When Bi_Si–Bi_Si in diamond cubic Si (net spin moment: 1 μB for charge +1, 0 μB for charge 0) is calculated with r2SCAN (remark: one charge is never the lowest (negative U); it has rearranged away from the named sites; the pair isn't bound at some charges; such energies were too low in their lab check), the E_abs for electron photoemission to the conduction band from q = 0 (vertical) is 0.49 eV and the vertical emission energy for radiative hole capture at charge state 0 is 0.29 eV.

We ran r2SCAN on the Al_B defect in h-BN (net spin moment: 0 μB for charge 0, 1 μB for charge -1) (remark: one charge is never the lowest (negative U); such energies were too low in their lab check) and found that its E_abs for electron photoemission to the conduction band from q = -1 (vertical) is 2.08 eV and its vertical emission energy for radiative hole capture at charge state -1 is 2.71 eV.